| compound | symmetry | case | functional | distance between the film's outermost nuclei other than H [Å] | shortest distance between two atoms other than H [Å] |
|---|---|---|---|---|---|
| tetragonal Si$_{3}$Ge$_{2}$Sn | I$\bar{4}$m2 | (100)-oriented surface, 4.0 Å film with H-terminated surfaces | HSE06 | 2.216 | 2.344 |